Simulation summary

PBEsol gives SnBa2Te3 (space group C2/c, no. 15) a Debye temperature from elastic constants of 168.5 K.

PBEsol predicts that Sn3Co2RuSc3 (space group P-62m, no. 189) has a Debye temperature from elastic constants of 339.9 K.

PBEsol predicts that CaYPt2 (space group P4/mmm) has a Debye temperature from elastic constants of 232.5 K.

PBEsol predicts that Ti2ZrHfAs2 (space group Cmcm, no. 63) has a Debye temperature from elastic constants of 390.2 K.

MACE-MPA-0+D3(BJ) (machine-learned potential) gives HgMg2Se3 (space group Cc, no. 9) a Debye temperature from elastic constants of 194.8 K.

HSE06 predicts that Cd3BeTe3Se (space group R3m, no. 160) has a Debye temperature from elastic constants of 200.0 K.

PET-OMat-S (machine-learned potential) gives Ag6Ni3Sb2 (space group C2/m, no. 12) a Debye temperature from elastic constants of 176.5 K.

PET-OMat-S (machine-learned potential) gives PtNiCo2B4 (space group Cm, no. 8) a Debye temperature from elastic constants of 502.1 K.

SevenNet-l3i5 (machine-learned potential) predicts that NbTaK2O6 (space group Fm-3m, no. 225) has a Debye temperature from elastic constants of 611.8 K.

PBEsol predicts that GaCdCuS3 (space group Cm, no. 8) has a Debye temperature from elastic constants of 298.8 K.

PBEsol predicts that GaAgNaBO4 (space group I-4, no. 82) has a Debye temperature from elastic constants of 451.3 K.

PET-OMAD-S (machine-learned potential) predicts that CuPt3Co4O8 (space group R-3m) has a Debye temperature from elastic constants of 475.1 K.